First-principles data

crystal & symmetry & theory & electrons per atom (filled shells, Pd 4d) & band centre from the Fermi level (filled shells, Pd 4d) [eV] & electrons per atom (filled shells, As 4s) & band centre from the Fermi level (filled shells, As 4s) [eV] & electrons per atom (filled shells, As 4p) & band centre from the Fermi level (filled shells, As 4p) [eV] \\
\hline
MgPd8As2 & No. 8 & r2SCAN meta-GGA & 9.3 & -2.82 & 1.6 & -12.03 & 3.4 & -4.92 \\